DFT results

Crystal; System; Method; Remark; Principal value of A(⁶⁹Ga) closest to zero [MHz]; Middle principal value of A(⁶⁹Ga) by magnitude [MHz]; ⁶⁹Ga A-tensor eigenvalue of largest magnitude [MHz]
α-GaN; interstitial Ag atom (Ag_{i}), charge +2, spin 1/2, about Cs symmetry, nucleus: Ga with 4 N at 1.90 to 2.01 Å and 1 Ag at 2.57 Å, 2.01 Å from the atom with the most spin, mean of 2 alike; DFT-HSE06; the isotropic part lacks core polarization; -75.8; -78.3; -81.3